DFT results

| Crystal | Space group | Case | Theory | Remark | Net moment [μB/atom] |
|---|---|---|---|---|---|
| Co2Ag | P-3m1 | (10-10) surface, 4.5 Å film | HISS | - | 1.41 |
| monoclinic Cs2Fe2I5Br | #8 | - | SCAN+rVV10 | - | 0.80 |
| Sr2Ag2NiO2Se2 | I4/mmm | - | PBEsol | - | 0.08 |
| tetragonal CoPt5Cu4(101) surface | #123 | 10.8 Å thick | HSE06 | doubtful: the cells may differ in a second way, such as a distortion that only some of them made, so their differences needn't come from the stated change | 0.28 |
| orthorhombic Mn3Fe2Co(010) surface | #35 | 5.9 Å thick | PBEsol | doubtful | 1.28 |
| orthorhombic ErCrO3 | #62 | - | HSE12 | - | 1.20 |
| monoclinic MoGaO3(001) surface | #15 | 7.8 Å thick | r²SCAN+D3(BJ)-ATM | not the ground state; doubtful: the run may have ended in a false, metastable or unconverged electronic or spin state | 0.40 |
| triclinic ZnCo3Te4O12 | #2 | - | r²SCAN+rVV10 | not the ground state | 0.45 |
| orthorhombic TaWIr3Co3 | #38 | - | r2SCAN | - | 0.35 |
| tetragonal UBi2(100) surface | #129 | 11.0 Å thick | PBEsol+SOC | not the ground state | 0.53 |
| Fe2PdNi6 | - | film, in (001) orientation,, around 7 Å in thickness, indices relative to the ordered structure's axes, outermost Ni exchanged for Co | PBEsol | - | 1.38 |
| trigonal Li2ReBr6 | #162 | freestanding sheet, 1-layer | PBEsol | not the ground state | 0.33 |
| Ti2VO6 | Pnnm | (100) surface, 7.0 Å film | HSE12s | - | 0.11 |
| trigonal PbMn2Cl6 | #162 | - | HSE06 | - | 1.11 |
| trigonal MnNiSe2(10-10) surface | #164 | 9.4 Å thick | PBEsol | - | 0.77 |
| tetragonal PtCo2RuAl4 | #139 | - | r2SCAN | - | 0.04 |
| RbMgCrBr6 | - | (11-20) film, about 10 Å thick, with I for the outermost Br | PBEsol | - | 0.33 |
| CoNi2 | - | (001) film, about 12 Å thick ({111} on the underlying cubic axes) | HSE06 | - | 1.19 |
| HfIrCoIn | Imm2 | - | BLYP | - | 0.25 |
| orthorhombic Sc2MnRh3 | #65 | - | HSE06 | - | 0.77 |
| tetragonal Fe4NiAl5 | #123 | - | r2SCAN | doubtful: it relaxed to a cell whose proportions differ from the given one's by over 8% | 0.72 |
| tetragonal GdPdSb2(100) surface | #129 | 8.8 Å thick | r2SCAN | - | 1.83 |
| Mn3Cu4Ge2 | - | film, in (10-10) orientation,, around 12 Å in thickness, indices relative to the ordered structure's axes, outermost Cu exchanged for Ni | r2SCAN | - | 1.30 |
| rhombohedral BaMoF6 | #166 | - | PBEsol+SOC | - | 0.25 |